Calculated properties

We ran PBEsol on Ta₄Nb₇ (space group P1̄, #2) (at a pressure of 3 GPa) and found that its density of states within about 0.4 eV of the Fermi level is 1.376 states/eV per atom.
When Au₆In₅ (space group C2/m, #12) (-1.5% axial strain in the [100] direction) is calculated with PBEsol, the density of states within about 0.4 eV of the Fermi level is 0.328 states/eV per atom, the energy relative to the unstrained cell is 0.935 meV/atom and the uniaxial stress, positive in tension is -1.042 GPa.
When In₅GaN₅As (space group Cm, #8) (biaxially strained by -1% in the (001) plane) is calculated with optPBE-vdW, the density of states within about 0.4 eV of the Fermi level is 0.075 states/eV per atom.
When Zr₅Se₈Te₂ (space group P3m1, #156) is calculated with LDA, the density of states within about 0.4 eV of the Fermi level is 0.244 states/eV per atom.
When CrPt₂Ga (space group P4/mmm, #123) is calculated with r2SCAN+SOC, the density of states within about 0.4 eV of the Fermi level is 0.308 states/eV per atom, the largest spin moment on one atom is 3.611 μB and the largest orbital moment on one atom, in size is 0.045 μB.
We ran rVV10 on NiIn₅ (space group I4/mcm, #140) and found that its density of states within about 0.4 eV of the Fermi level is 0.364 states/eV per atom.
When Ni₂MnFe (space group Pmmm, #47) is calculated with r2SCAN, the density of states within about 0.4 eV of the Fermi level is 0.652 states/eV per atom, the spin polarisation near the Fermi level is -27.55 % and the largest spin moment on one atom is 3.383 μB.
When AgBi₂F₈ (space group C2/m, #12) is calculated with WC, the density of states within about 0.4 eV of the Fermi level is 0.450 states/eV per atom.
We ran PBEsol on IrRh₅Al₈ (space group P2/m, #10) (biaxially strained by -0.75% in the (001) plane) and found that its density of states within about 0.4 eV of the Fermi level is 0.421 states/eV per atom, its energy relative to the unstrained cell is 1.555 meV/atom and its mean in-plane stress, positive in tension is -2.259 GPa.
When GaAs (space group Cmcm, #63) (keeping the InAs lattice) is calculated with WC, the density of states within about 0.4 eV of the Fermi level is 0.437 states/eV per atom.
When TiNi₄Zn₂Ge (space group P4/mmm, #123) (ordering with P4/mmm symmetry, 100% of pairs unlike) is calculated with PBEsol, the density of states within about 0.4 eV of the Fermi level is 0.673 states/eV per atom.
When Ru₅Al₃ (space group Cmmm, #65) is calculated with r2SCAN, the density of states within about 0.4 eV of the Fermi level is 0.585 states/eV per atom and the largest spin moment on one atom is 1.517 μB.
When Hf3PtS4Te4 (space group P2/m) (+2% biaxial strain in the (100) plane) is calculated with MVS, the density of states within about 0.4 eV of the Fermi level is 0.218 states/eV per atom.
We ran PBEsol on NbWCr4 (space group Pmma) and found that its density of states within about 0.4 eV of the Fermi level is 1.242 states/eV per atom.
We ran HSE06 on InB₇P₆As₂ (space group P3m1, #156) and found that its density of states within about 0.4 eV of the Fermi level is 0.076 states/eV per atom.
When Cd₃Mg₂Cu₂As₄ (space group P3̄m1, #164) is calculated with SCAN, the density of states within about 0.4 eV of the Fermi level is 0.174 states/eV per atom.
When Ge₅Se₇ (space group C2/m, #12) (uniaxial strain ∥ [100]: +3%, transverse dimensions constant) is calculated with PBEsol (remark: doubtful), the density of states within about 0.4 eV of the Fermi level is 0.360 states/eV per atom.
When Ti₂CrPt₉ (space group P4/mmm, #123) (biaxially strained by -2% in the (110) plane) is calculated with r2SCAN, the density of states within about 0.4 eV of the Fermi level is 0.614 states/eV per atom, the spin polarisation near the Fermi level is 37.38 % and the largest spin moment on one atom is 3.403 μB.
When FeMnCo2Pt8 (space group P-31m) is calculated with PBEsol, the density of states within about 0.4 eV of the Fermi level is 1.052 states/eV per atom, the spin polarisation near the Fermi level is -20.12 % and the largest spin moment on one atom is 3.399 μB.
We ran optB86b-vdW on Pd₂Cu₇Sn₃ (space group Imm2, #44) and found that its density of states within about 0.4 eV of the Fermi level is 0.321 states/eV per atom.
When NpMn₂Si₂ (space group P4/mmm, #123) is calculated with rMS-RPBEl (remark: doubtful), the density of states within about 0.4 eV of the Fermi level is 1.112 states/eV per atom, the spin polarisation near the Fermi level is -57.22 % and the largest spin moment on one atom is 3.455 μB.
When Ca₃Sc₂O₇ (space group I4/mmm, #139) is calculated with PBEsol (remark: doubtful: the average over energy may be far from the value at the Fermi level itself, and can even change the other way), the density of states within about 0.4 eV of the Fermi level is 0.831 states/eV per atom.
When Sc₈TiP₆ (space group R3̄, #148) (at a pressure of 1.5 GPa) is calculated with HSE06, the density of states within about 0.4 eV of the Fermi level is 0.350 states/eV per atom.
We ran HSE06+D3(BJ) on Ta₂Sn₃Te₁₀ (space group P3̄m1, #164) (biaxially strained by +3% in the (0001) plane) and found that its density of states within about 0.4 eV of the Fermi level is 0.338 states/eV per atom.